DFT results

Calculations on barium lutetium oxide (BaLu2O4) in Pnma, No. 62 (temp. 300 K) with r2SCAN yield an intragranular κ_lat along the a axis (grain size 100 nm) of 3.3 W/(m K), a b-axis κ_ph within one 100 nm crystallite of 7.7 W/(m K) and a κ_L along c in a single 100 nm grain of 2.8 W/(m K).
Calculations on LiNbO3-type SnMnO3 (temp. 600 K) with r2SCAN+U yield an intragranular κ_lat along the a axis (grain size 100 nm) of 3.6 W/(m K), a b-axis κ_ph within one 100 nm crystallite of 3.6 W/(m K) and a κ_L along c in a single 100 nm grain of 3.6 W/(m K).
With r2SCAN, we obtain for ruthenium phosphide (RuP3) in P-1, No. 2 (temp. 300 K) an intragranular κ_lat along the a axis (grain size 100 nm) of 15 W/(m K), a b-axis κ_ph within one 100 nm crystallite of 14 W/(m K) and a κ_L along c in a single 100 nm grain of 13 W/(m K).
Calculations on indium chromium selenide (InCrSe3) in Pnma, No. 62 (temp. 600 K) with r2SCAN+rVV10 yield an intragranular κ_lat along the a axis (grain size 100 nm) of 0.87 W/(m K), a b-axis κ_ph within one 100 nm crystallite of 3.9 W/(m K) and a κ_L along c in a single 100 nm grain of 0.91 W/(m K).
Calculations on scandium gallium sulfide (ScGaS3) in Pnma, No. 62 (temp. 600 K) with r2SCAN yield an intragranular κ_lat along the a axis (grain size 100 nm) of 1.4 W/(m K), a b-axis κ_ph within one 100 nm crystallite of 5.4 W/(m K) and a κ_L along c in a single 100 nm grain of 1.7 W/(m K).
With r2SCAN, we obtain for CdAl4P4Se in R3m (at 600 K) an intragranular κ_lat along the a axis (grain size 100 nm) of 7.7 W/(m K), a b-axis κ_ph within one 100 nm crystallite of 7.7 W/(m K) and a κ_L along c in a single 100 nm grain of 1.3 W/(m K).
Calculations on lanthanum bismuth sulfide (LaBiS3) in P21/m, No. 11 (temp. 300 K) with r2SCAN+rVV10 yield an intragranular κ_lat along the a axis (grain size 100 nm) of 1.0 W/(m K), a b-axis κ_ph within one 100 nm crystallite of 2.1 W/(m K) and a κ_L along c in a single 100 nm grain of 1.4 W/(m K).
With r2SCAN+U, we obtain for silver cobalt indium fluoride (AgCoInF6) in P-31c, No. 163 (temp. 300 K) an intragranular κ_lat along the a axis (grain size 100 nm) of 1.4 W/(m K), a b-axis κ_ph within one 100 nm crystallite of 1.4 W/(m K) and a κ_L along c in a single 100 nm grain of 0.83 W/(m K).